Computed values

## TaMo8 in I4/mmm, at 3 GPa
DFT (PBEsol) results
softest optical mode frequency at q = 0 (negative if unstable): 129.5 cm-1

## Pb3Sn3S2Se4 in P-3m1, +2.25% uniaxial strain along [1-100], other dimensions held
SG4 results
softest optical mode frequency at q = 0 (negative if unstable): 29.01 cm-1

## chalcopyrite Ga0.5Al0.5P
DFT (PBEsol) results
softest optical mode frequency at q = 0 (negative if unstable): 109.2 cm-1
κl,avg (300 K): 39.88 W/m·K
phonon thermal conductivity κph in the plane normal to c at room temperature: 40.01 W/m·K
κL along the c axis at room temperature: 39.61 W/m·K
lattice thermal conductivity (κxx + κyy + κzz)/3 at room temperature with one isotope per element: 40.52 W/m·K

## TaNbWMo in I4/mmm, -1.5% biaxial strain in the (001) plane
r2SCAN meta-GGA results
softest optical mode frequency at q = 0 (negative if unstable): 123.5 cm-1